DFT results

Task: estimate the BEEF-vdW result for Y<sub>4</sub>As<sub>2</sub>SbBi (space group #10).
Answer: density of states within about 0.4 eV of the Fermi energy 0.175 states/eV per atom

Task: estimate the LDA result for Sc<sub>8</sub>Se<sub>3</sub>S<sub>3</sub> (space group #12).
Answer: density of states within about 0.4 eV of the Fermi energy 0.591 states/eV per atom

Q: What does r²SCAN give for NiFeNb<sub>3</sub> (space group #69)?
A: The density of states within about 0.4 eV of the Fermi energy is 1.091 states/eV per atom.

Q: What does r²SCAN give for Bi<sub>5</sub>GaBa<sub>2</sub> (space group #107)?
A: The density of states within about 0.4 eV of the Fermi energy is 0.489 states/eV per atom.